First-principles data

[r2SCAN meta-GGA] La2Pd2Pt5Sb (P4/mbm, tetragonal): interband part of Im ε(ω) at a photon energy of 3 eV = 15, interband part of Im ε(ω) at a photon energy of 5 eV = 9.9
[r2SCAN meta-GGA] Sc2CrH6 (Fm-3m, cubic): me* (DOS) = 1.3 mₑ, CB effective density of states at 300 K = 3.8e+19 per cm³, energy separation between the two lowest conduction bands = 1.17 eV, hole mass = 5.5 mₑ, valence band DOS mass = 16 mₑ, 300 K effective density of valence-band states NV = 1.6e+21 per cm³
[r²SCAN+rVV10] RbZnInI4 (P21/m, monoclinic): principal component of the electric field gradient at the rubidium site = -2.35 ×10²¹ V/m², quadrupole asymmetry parameter for rubidium = 0.47, modulus of the rubidium nuclear quadrupole coupling e²Qq/h = 7.60 MHz, highest ν_NQR(Rb) = 3.93 MHz, principal component of the electric field gradient at the zinc site = -1.11 ×10²¹ V/m², quadrupole asymmetry parameter for zinc = 0.90
[r2SCAN meta-GGA] Hf2MnFe (P4/mmm): magnetic moment per atom = 0.8 μB per atom